Computed values

Q: What does PBE+D3(BJ) give for Ag2CuSb (100) in Pmn21 (9.2 Å slab)?
A: The vacuum work function is 4.27 eV.

Q: What does DFT-LDA give for C3Hf2NZr2 (11-20) in R-3m (8.2 Å slab)?
A: The vacuum work function is 3.33 eV.

Task: estimate the r2SCAN meta-GGA result for CHfN2Zr2 (10-10) in P-3m1 (11.2 Å slab).
Answer: vacuum work function 3.56 eV

Q: What does DFT (PBEsol) give for the (010) surface of Ta2NbN3 in Imm2 (9.0 Å film)?
A: The vacuum work function is 4.58 eV.

Task: estimate the r2SCAN meta-GGA result for MoNbW (11-20) in P3m1 (4.5 Å slab).
Answer: vacuum work function 4.45 eV

Q: What does DFT (PBEsol) give for rock-salt NZr (001) (11.4 Å slab)?
A: The vacuum work function is 2.42 eV.
As measured, NZr (Fm-3m) has a work function of 3.9 eV.

Task: estimate the DFT-LDA result for AgPbY (10-10) in P-62m (13.1 Å slab).
Answer: vacuum work function 2.99 eV

Q: What does DFT (PBEsol) give for a neutral vacancy on the tellurium sublattice in a sheet of CuTe (32-site supercell) (remark: doubtful)?
A: The vacuum work function is 4.57 eV.

Q: What does r2SCAN meta-GGA give for Ni3Sn-type InTi3 (0001) (4.7 Å slab)?
A: The vacuum work function is 4.30 eV.

Q: What does r2SCAN meta-GGA give for a (110) surface slab of GeSiW (approximately 14 Å thick, with Sn on the outermost Ge sites)?
A: The vacuum work function is 4.47 eV.

Q: What does DFT (PBEsol) give for PdSSe (100) in Pca21 (11.5 Å slab)?
A: The vacuum work function is 4.64 eV.

Q: What does r2SCAN meta-GGA give for Si4TaTi (110) in F222 (4.1 Å slab)?
A: The vacuum work function is 4.06 eV.

Q: What does r2SCAN meta-GGA give for orthorhombic PtSi (010) (3.6 Å slab)?
A: The vacuum work function is 5.13 eV.
Experimentally, PtSi (Pnma) has a work function of 5.4 eV (approximate mid-value of reported values).

Task: estimate the MS2 result for the (110) surface of IrRh in Pmmm (4.4 Å film).
Answer: vacuum work function 5.39 eV

Q: What does DFT (PBE) give for CoSiTi (010) in Pnma (7.3 Å slab)?
A: The vacuum work function is 4.49 eV.

Q: What does DFT-LDA give for the (001) surface of MnP-type ZrTe in Pnma (7.0 Å film)?
A: The vacuum work function is 4.04 eV.

Q: What does optB88-vdW give for MnP-type GePt (001) in Pnma (12.1 Å slab)?
A: The vacuum work function is 4.77 eV.

Task: estimate the PW91 result for O2Ru (110) in I41/amd (6.7 Å slab).
Answer: vacuum work function 4.78 eV
When O2Ru (P42/mnm) is measured, the work function is 4.9 eV.

Task: estimate the DFT (PBE) result for CuSn4 (010) in Ccce (6.0 Å slab).
Answer: vacuum work function 3.77 eV

Q: What does DFT (PBE) give for Mo2W (001) in I4/mmm (9.4 Å slab)?
A: The vacuum work function is 3.80 eV.

Q: What does DFT (PBE) give for the (100) surface of γ-Nb4N3 in I4/mmm (10.9 Å film)?
A: The vacuum work function is 3.17 eV.

Q: What does MS2 give for a substitutional aluminum impurity at the germanium site in a sheet of GeSe (5.56% Al substitution)?
A: The vacuum work function is 3.59 eV.

Q: What does DFT (PBE) give for gamma''-NbNi3 (100) in I4/mmm (7.3 Å slab)?
A: The vacuum work function is 4.52 eV.

Q: What does DFT (PBEsol) give for MgN2Ta (110) in P4/mmm (8.7 Å slab) (remark: doubtful)?
A: The vacuum work function is 2.79 eV.